Computed values

Q: What does r²SCAN give for RbK₂NaBr₄ in P2/m, no. 10?
A: The lowest Γ-point phonon frequency excluding acoustic modes (imaginary reported as negative) is 39.51 1/cm, the ⟨ε_∞⟩ is 2.495 and the orientationally averaged refractive index in the long-wavelength limit is 1.580.

Task: estimate the DD-r²SCANH result for AtF₃ in Cmcm, no. 63.
Answer: theoretical electronic band gap 4.26 eV